First-principles data

## H in Pd containing 1000 ppm of vacancies at 25 °C
LDA results
migration barrier: 0.323 eV
binding energy of the trap: 0.201 eV
log10 of the apparent solubility constant in mol/(m³ Pa^(1/2)): 8.34
log₁₀ of the gas permeability in mol/(m·s·Pa^(1/2)): -4.899